First-principles data

Compound  Symmetry  Functional  Remark  Result
pyrite PtP2  -  DFT (r2SCAN)  -  computed band gap 1.32 eV
BiOF2(110)  P-1  r²SCAN+rVV10  may be polar  γ_surf 0.27 J/m2